| Compound | Space group | Case | Theory | Result |
|---|---|---|---|---|
| BaAg2 | P6/mmm | - | DFT-PBEsol | reflectance at 589 nm 60.89 %; refractive index at 589 nm 1.643; extinction coefficient at 589 nm 3.133; extinction coefficient at 193 nm 1.379 |
| BaCaAg4 | Pmmm | 1 + 1 superlattice | v2-sregTM | reflectance at 589 nm 65.17 %; refractive index at 589 nm 1.387; extinction coefficient at 589 nm 3.199; refractive index at 193 nm 0.967; extinction coefficient at 193 nm 1.292 |